We ran HSE on a Re-on-Ti substitution in tetragonal strontium titanate (space group I4/mcm) (total magnetic moment 2 μB for q = +1 and 3 μB for q = 0) (remark: the carrier changes its orbital on the way; depends on the cell's size; may include a distortion of the host itself; such barriers missed their lab check, and real ones can be far lower) and found that its classical capture barrier from the configuration-coordinate curves (electron capture at charge +1) is 0.00 eV, its Marcus capture barrier (electron capture at charge +1) is 0.00 eV and its Marcus capture barrier (hole capture at charge 0) is 0.70 eV.
We ran rev-vdW-DF2 on the band of the Si-O stretch of OH bonded to Si (mixed with the bend of OH bonded to Si; motion of the slab's own bonds; the higher in wavenumber of 2 such; one mode per cell) at the reacting site before the step O-SiMe3* + SiH2Cl2 → O-SiH2Cl* + SiMe3Cl (earlier: SiMe3(NMe2) binds at O-H and loses NMe2 as HNMe2) on α-cristobalite SiO2(101) with 4.9 single silanols per nm² (1.6 nm² cell) (remark: not checked against measurements) and found that its infrared intensity (per cell, field normal to the surface) is 0.5 km/mol.
We ran r²SCAN on an unsupported (101) film with a thickness of 1.88 nm, made of tetragonal Al3Hf (space group I4/mmm) (D0₂₂ structure, 21 atomic layers, Al-terminated on both faces with the cut 0.90 Å above the next Al layer) (remark: partly reconstructed from the ideal cut) and found that its density of states at the Fermi level is 0.263 states/(eV atom).
We ran RPBE on r2SCAN geometries on the recoil ejection of NH2 from the surface of AlN(10-10) slab whose top Al atoms each carry one NH2 and whose top N atoms each carry one H (T = 0 K, supercell area 0.93 nm², outward normal recoil of the whole NH2 species, with its N atom 0.77 Å deeper than the topmost atom and 1 N–Al bond to the surface) (remark: not checked against measurements) and found that its frozen-atom removal energy (to take neutral NH2 far away with every atom frozen) is 4.23 eV.